DFT results

We ran r2SCAN meta-GGA on an O atom (bonded to 1 In, 2 Ga and 1 Zn at 1.85 to 2.32 Å) in a-InGaZnO (In:Ga:Zn = 3:2:1) (non-defective cell, melt-quench realization 7) (remark: such values missed their lab check; a learned potential made the glass) and found that its quadrupole coupling C_Q of ¹⁷O is 3.21 MHz and its field-gradient asymmetry η is 0.17.